We ran r2SCAN+rVV10 on As3 In5 Te2 in P3m1 and found that its bulk modulus is 38 GPa.
We ran r2SCAN on La2GeSi3 in Imm2 and found that its volumetric mass density is 5.38 g/cm3, its ΔE vs. competing phases is 15 meV atom⁻¹, its cohesive energy E$_{c}$ is 5.00 eV atom⁻¹ and its total density of states (TDOS) at E$_{F}$ is 0.47 per eV per atom.
We ran r2SCAN+rVV10 on In7 Na1 Sb7 in P3m1 and found that its V/N is 34 Å^3/atom.
We ran r2SCAN on the $\mathrm{H_{i}}$ defect in C2 Ta1 V1 in R-3m and found that its E$_{b}$ of one added H atom is -1.34 eV, its effective volume of one added hydrogen atom is 3.5 Å3 and its change in total cell magnetisation on addition of one hydrogen atom is 0.28 Bohr magnetons.
When β-HfMo$_{2}$O$_{8}$ is calculated with HSE06, the theoretical smallest direct gap is 4.55 eV, the volumetric mass density is 5.79 g/cm3 and the ΔE vs. competing phases is 44 meV atom⁻¹.
When Cu3 Te8 Ti4 (20-21) in P-3m1 is calculated with r2SCAN, the surface energy per unit area is 0.4 J m⁻².
When the (30-32) surface of MgSb2O6 in P321 is calculated with r2SCAN+rVV10, the ionization potential (IP) is 6.8 eV.
When YCu4O8 in P-1 is calculated with r2SCAN, the volumetric mass density is 5.06 g/cm3, the ΔE vs. competing phases is 195 meV atom⁻¹, the cohesive energy E$_{c}$ is 4.34 eV atom⁻¹ and the total density of states (TDOS) at E$_{F}$ is 0.39 per eV per atom.
We ran r2SCAN on Co21Cu6Al25Ge2 in Pmmm (remark: the magnetic order is undecided) and found that its net magnetization is 0.2 Bohr magnetons per atom.
When La2CoRu in Amm2 is calculated with r2SCAN, the bulk modulus is 43 GPa.
When TmLuO2(O2) in P21/m is calculated with HSE06, on the structure from r2SCAN+rVV10, of the electrons alone, at long wavelengths, the refractive index from the HSE06 hybrid functional is 1.911 and the birefringence at the HSE06 level is 0.148.
When Br1 Cd1 H1 S1 in P6$_{3}$mc is calculated with r2SCAN+rVV10, the volumetric mass density is 4.34 g/cm3, the ΔE vs. competing phases is 13 meV atom⁻¹ and the cohesive energy E$_{c}$ is 2.70 eV atom⁻¹.
We ran r2SCAN on In1 Mo3 in Pm-3n and found that its elastic shear modulus is 99 GPa and its elastic modulus is 258 GPa.
We ran r2SCAN+rVV10 on the (001) surface of Rb2AgVTe4 in Fddd and found that its surface energy per unit area is 0.2 J m⁻².
We ran r2SCAN+rVV10 on ordered PtTe$_{1.5}$S$_{0.5}$ in P6$_{3}$mc and found that its heat of formation is -0.3 eV atom⁻¹.
When Pb1 S1 in R-3m is calculated with rev-vdW-DF2, the area-weighted mean surface energy from the Wulff construction is 0.40 J m⁻², the Wulff area fraction of the main facet family is 36 %, the flatness of the Wulff construction is 1, the crystal elongation from the Wulff construction is 1.13, the ECS sphericity is 0.95 and the E$_{form}$ (5 nm NP) is -0.472 eV atom⁻¹.
We ran r2SCANh on Ti15Sn4OsO40 in P-1 (remark: the magnetic order is undecided) and found that its net magnetization is 0.0 Bohr magnetons per atom.
We ran the study of a defect (r2SCAN+rVV10, against HSE06's band edges) on the $\mathrm{V_{Li}}$ defect in Cl2 In1 Li3 Se2 in P-4m2 and found that its E$_{f}$(defect) at E$_{F}$ = (E$_{V}$ + E$_{C}$)/2 for the most favorable chemical potentials is 0.53 eV.
When Ag2 Ir2 O7 (331) in Fd-3m is calculated with r2SCAN, the surface energy per unit area is 1.3 J m⁻².
When Bi1 Pt7 Si2 (001) in I4/mmm is calculated with r2SCAN, the workfunction is 4.3 eV.
When NbSe in I41md is calculated with r2SCAN+rVV10, the volumetric mass density is 8.06 g/cm3, the cohesive energy E$_{c}$ is 5.45 eV atom⁻¹ and the total density of states (TDOS) at E$_{F}$ is 0.634 per eV per atom.
We ran r2SCAN on As3 Ga5 Te3 in P31m and found that its V/N is 27 Å^3/atom.
We ran r2SCAN+rVV10 on CsCdGa3Sn4Te4 in P-3m1 and found that its volumetric mass density is 4.96 g/cm3, its ΔE vs. competing phases is 65 meV atom⁻¹ and its cohesive energy E$_{c}$ is 3.03 eV atom⁻¹.
We ran learned potential, on a structure that it relaxed and DFT didn't on the (10-10) surface of WTe in P63/m (slab: large) and found that its E$_{ads}$(H) from an ML potential on its own relaxed geometry without DFT relaxation is 0.60 eV.